DFT results

Within r2SCAN, an Al4Co5Cr(110) slab (space group #123) (6.0 Å thin film) is found to have a density of states within about 0.2 eV of the Fermi level of 0.581 states/eV per atom, a spin polarisation near the Fermi level of 11.11 % and a largest spin moment on one atom of 2.481 μB. The (010) surface of La2AgCu (space group Pmn21) (15.0 Å film) was studied in HSE12, where its density of states within about 0.2 eV of the Fermi level equals 0.587 states/eV per atom. Zn3ScMg (space group #11) was studied in HSE06, where its density of states within about 0.4 eV of the Fermi level equals 0.380 states/eV per atom. Within HSE06, a neutral O vacancy in MgLaNO (space group Pmc21) (32-atom cell, from the pure elements) is found to have a formation energy of 6.00 eV. Within r²SCAN+rVV10, SnZn2As3 (space group #9) is found to have a density of states within about 0.4 eV of the Fermi level of 0.379 states/eV per atom. Within r2SCAN, a BiLaCa2O6(11-20) slab (space group #148) (9.0 Å thin film) is found to have a calculated band gap of 1.92 eV. CoAgCu4 (space group P4mm) was studied in PBEsol, where its elastic constant C13 equals 145.0 GPa, its elastic constant C33 equals 189.5 GPa, its elastic constant C44 equals 86.88 GPa, its largest spin moment on one atom equals 1.613 μB, its Poisson's ratio (Hill average) equals 0.344 and its longitudinal speed of sound in a polycrystal equals 5.001 km/s. Ag3Ni5 (space group #65) was studied in EAM (force field), where its bulk modulus equals 122 GPa.